Relaxed structures from a DFT study of the reaction GeCl3* + H* → GeCl2* + HCl(g) (elimination from an adsorbed fragment; the group's Cl leaves with the other site's H) at the two atoms of one dimer (Si-GeCl3 and Si-H) on otherwise H-covered Si(001)-2×1

They can include metastable forms, forms that only their symmetry keeps from distorting, and reference structures, such as a clean host or a free molecule. Many lattices were held, and may come from another functional. Learned potentials proposed many of the starting structures, and made any amorphous part.

A slab (2 Cl, 1 Ge, 46 H and 112 Si atoms), relaxed in r2SCAN+rVV10 with the first 64 atoms held:
161
Lattice="15.3748 0 0 0 15.3748 0 0 0 25" pbc="T T F"
H 1.922 0.789 6
H 5.766 0.789 6
H 9.609 0.789 6
H 13.453 0.789 6
H 1.922 3.055 6
H 5.766 3.055 6
H 9.609 3.055 6
H 13.453 3.055 6
H 1.922 4.633 6
H 5.766 4.633 6
H 9.609 4.633 6
H 13.453 4.633 6
H 1.922 6.899 6
H 5.766 6.899 6
H 9.609 6.899 6
H 13.453 6.899 6
H 1.922 8.476 6
H 5.766 8.476 6
H 9.609 8.476 6
H 13.453 8.476 6
H 1.922 10.742 6
H 5.766 10.742 6
H 9.609 10.742 6
H 13.453 10.742 6
H 1.922 12.32 6
H 5.766 12.32 6
H 9.609 12.32 6
H 13.453 12.32 6
H 1.922 14.586 6
H 5.766 14.586 6
H 9.609 14.586 6
H 13.453 14.586 6
Si 1.922 1.922 6.968
Si 5.766 1.922 6.968
Si 9.609 1.922 6.968
Si 13.453 1.922 6.968
Si 1.922 5.766 6.968
Si 5.766 5.766 6.968
Si 9.609 5.766 6.968
Si 13.453 5.766 6.968
Si 1.922 9.609 6.968
Si 5.766 9.609 6.968
Si 9.609 9.609 6.968
Si 13.453 9.609 6.968
Si 1.922 13.453 6.968
Si 5.766 13.453 6.968
Si 9.609 13.453 6.968
Si 13.453 13.453 6.968
Si 0 1.922 8.327
Si 3.844 1.922 8.327
Si 7.687 1.922 8.327
Si 11.531 1.922 8.327
Si 0 5.766 8.327
Si 3.844 5.766 8.327
Si 7.687 5.766 8.327
Si 11.531 5.766 8.327
Si 0 9.609 8.327
Si 3.844 9.609 8.327
Si 7.687 9.609 8.327
Si 11.531 9.609 8.327
Si 0 13.453 8.327
Si 3.844 13.453 8.327
Si 7.687 13.453 8.327
Si 11.531 13.453 8.327
Si 3.876 0 9.681
Si 7.65 0 9.683
Si 11.564 0 9.68
Si 15.345 0 9.681
Si 3.88 3.844 9.684
Si 7.649 3.847 9.688
Si 11.567 3.842 9.676
Si 15.352 3.843 9.679
Si 3.877 7.687 9.687
Si 7.639 7.687 9.686
Si 11.557 7.687 9.682
Si 15.35 7.688 9.681
Si 3.88 11.53 9.684
Si 7.65 11.527 9.689
Si 11.567 11.532 9.676
Si 15.352 11.532 9.679
Si 9.608 0 10.947
Si 9.617 3.838 10.949
Si 9.617 11.536 10.949
Si 1.923 0 10.954
Si 1.927 3.847 10.957
Si 1.924 7.687 10.964
Si 9.598 7.687 10.952
Si 1.927 11.528 10.957
Si 5.762 0 11.126
Si 13.454 0 11.115
Si 13.458 3.831 11.105
Si 5.761 3.852 11.138
Si 5.757 7.687 11.144
Si 13.452 7.687 11.106
Si 5.761 11.523 11.138
Si 13.458 11.544 11.105
Si 1.924 1.922 12.266
Si 9.607 1.918 12.264
Si 1.932 5.764 12.278
Si 9.564 5.767 12.271
Si 1.932 9.611 12.277
Si 9.563 9.607 12.272
Si 1.925 13.452 12.267
Si 9.607 13.456 12.264
Si 5.759 1.922 12.528
Si 13.459 1.918 12.516
Si 13.475 5.757 12.487
Si 13.476 9.618 12.487
Si 5.759 13.452 12.528
Si 13.46 13.457 12.517
Si 5.745 5.768 12.556
Si 5.745 9.606 12.556
Si 11.427 1.915 13.747
Si 11.456 5.703 13.725
Si 0.104 5.757 13.75
Si 0.104 9.618 13.749
Si 11.457 9.674 13.726
Si 11.427 13.461 13.748
Si 0.111 1.919 13.756
Si 3.727 1.926 13.768
Si 7.795 1.921 13.756
Si 3.719 5.775 13.808
Si 7.775 5.769 13.798
Si 3.719 9.599 13.808
Si 7.774 9.606 13.799
Si 3.728 13.448 13.769
Si 0.111 13.454 13.757
Si 7.796 13.454 13.756
Si 10.579 7.689 14.517
Si 0.716 0 14.977
Si 3.123 0 14.98
Si 8.404 0 14.975
Si 10.812 0.001 14.976
Si 0.707 3.839 14.977
Si 3.114 3.839 15
Si 8.393 3.834 14.993
Si 10.792 3.821 14.974
Si 0.671 7.687 14.96
Si 3.069 7.687 15.021
Si 0.708 11.535 14.977
Si 3.114 11.534 15.001
Si 8.393 11.541 14.994
Si 10.792 11.556 14.976
Si 8.305 7.687 15.065
H 0.108 7.687 16.342
H 0.174 0 16.367
H 3.652 0.001 16.375
H 7.873 -0.001 16.369
H 11.353 0.002 16.367
H 0.153 3.84 16.362
H 3.622 3.81 16.4
H 7.922 3.78 16.402
H 11.361 3.862 16.352
H 3.49 7.688 16.441
H 0.153 11.534 16.363
H 11.362 11.515 16.353
H 3.622 11.564 16.4
H 7.92 11.595 16.403
Cl 5.856 5.96 16.756
Cl 5.859 9.411 16.767
Ge 7.215 7.683 17.407
